{"compound": "TiNbGaGe3", "space_group": "C2", "method": "r2SCAN", "net magnetic moment μ [μ_B/atom]": 0.00}
{"compound": "Mg26SnSe27", "space_group": "Fm-3m", "method": "HSEsol", "net magnetic moment μ [μ_B/atom]": 0.00}